Simulation summary

Compound, Space group, Case, Theory, Remark, Result
reidite (zirconium(IV) silicate), -, "Fe substitutional on Si (Fe(Si)), substituted fraction x = 1/8", HSE06, -, computed gap between filled and empty levels 2.153 eV; net spin moment of the cell 4 μB; largest spin moment on one atom 3.209 μB
ZrHfS3Te, "P2/m, No. 10", -, optB88-vdW, -, computed gap between filled and empty levels 0.000 eV
BaInTaO5, C2/c, "neutral In-on-Ta antisite, 32-atom cell", DD-RSH-CAM, -, computed gap between filled and empty levels 3.813 eV; net spin moment of the cell 2 μB; largest spin moment on one atom 0.827 μB
Sr3Ga3Ge2TaO14, "P321, No. 150", "Fe substitutional on Ge (Fe(Ge)), substituted fraction x = 1/4", HSE06, -, computed gap between filled and empty levels 2.357 eV; net spin moment of the cell 4 μB; largest spin moment on one atom 3.171 μB
GaIn6P5As2, "Cm, No. 8", "neutral missing In atom (v(In)) (site 3 of 6), cell size N_atoms = 42", HSE06, -, computed gap between filled and empty levels 0.000 eV
TiSi2-type Al2Ru, -, "Tl substitutional on Al (Tl(Al)), 25% Tl substitution", WC, -, computed gap between filled and empty levels 0.000 eV
Ge11Si, "R3, No. 146", "neutral missing Si atom (v(Si)), cell size N_atoms = 48", HSE06, -, computed gap between filled and empty levels 0.000 eV
3R-silver indium oxide, -, "Mn substitutional on In (Mn(In)), substituted fraction x = 1/7", HSE06, -, computed gap between filled and empty levels 1.547 eV; net spin moment of the cell 4 μB; largest spin moment on one atom 3.587 μB
ordered Sn0.3125Ge0.625Si0.0625, "P3m1, No. 156", "neutral missing Ge atom (v(Ge)) (site 8 of 10), cell size N_atoms = 48", HSE06, "doubtful: the moment doesn't fit the electron count, so bands are partly filled on this k-mesh", computed gap between filled and empty levels 0.000 eV; net spin moment of the cell 1 μB; largest spin moment on one atom 0.195 μB
PtRb2Br2I4, "I4/mmm, No. 139", "neutral Br interstitial (Br(i)), cell size N_atoms = 36", r²SCAN, -, computed gap between filled and empty levels 0.000 eV
Cd15Mg6Sb2Te19, "Cm, No. 8", closely spaced dopants, HSE06, -, computed gap between filled and empty levels 1.284 eV
Co2PbF6, "P-31m, No. 162", -, PBEsol, doubtful: two programs disagree under PBEsol, computed gap between filled and empty levels 0.100 eV
Ba4Mg2AsO5, C2, close pair, HISS, "doubtful: the moment doesn't fit the electron count, so bands are partly filled on this k-mesh", computed gap between filled and empty levels 0.000 eV; net spin moment of the cell 1 μB; largest spin moment on one atom 0.312 μB
NaO2Cl, "C2/c, No. 15", "Se substitutional on Cl (Se(Cl)), substituted fraction x = 1/6", PBEsol, -, computed gap between filled and empty levels 0.761 eV
ordered Ga0.625Al0.375N, "R3m, No. 160", "Eu substitutional on Al (Eu(Al)) (site 2 of 3), 11.1% Eu substitution", HSE06, -, computed gap between filled and empty levels 2.511 eV; net spin moment of the cell 6 μB; largest spin moment on one atom 5.949 μB
SnAg2Se3, "Cm, No. 8", "Pb substitutional on Sn (Pb(Sn)), substituted fraction x = 1/6", PBEsol, -, computed gap between filled and empty levels 0.023 eV
nickel orthovanadate, "Cmce, No. 64", "Zn substitutional on vanadium (Zn(V)), substituted fraction x = 1/4", PBEsol, -, computed gap between filled and empty levels 0.020 eV
stannite HgCu2GeS4, -, "Bi substitutional on Cu (Bi(Cu)), substituted fraction x = 1/8", PBEsol+D3(BJ), -, computed gap between filled and empty levels 0.000 eV
ordered Ge0.3125Si0.6875, "Cm, No. 8", "neutral missing Ge atom (v(Ge)) (site 4 of 5), cell size N_atoms = 32", PBEsol, -, computed gap between filled and empty levels 0.000 eV
AlIn3N2P2, "Amm2, No. 38", -, HSE06, -, computed gap between filled and empty levels 0.024 eV
Ga2In2PSb3, "Amm2, No. 38", -, optB88-vdW, -, computed gap between filled and empty levels 0.000 eV
TiSnSe4, P2/c, "Te substituting for Se (next to 2 Sn and 1 Ti), 6.25% Te", r2SCAN+D3(BJ), -, computed gap between filled and empty levels 0.066 eV
K2UF6, P-62m, "Ca substituting for K, 25% Ca", AM05+U, -, computed gap between filled and empty levels 0.000 eV
cubic barium zirconium oxide, -, "Cr substitutional on Zr (Cr(Zr)), 12.5% Cr substitution", r2SCAN+rVV10, "doubtful: the run may have ended in a false, metastable or unconverged electronic or spin state", computed gap between filled and empty levels 0.000 eV